| crystal | space group | functional | highest polar longitudinal frequency [cm-1] |
|---|---|---|---|
| MgZnS2 | P3m1, trigonal | DFT-r2SCAN | 416 |
| olivine-type Li2ZnI4 | - | r2SCAN and r2SCAN+rVV10 | 281 |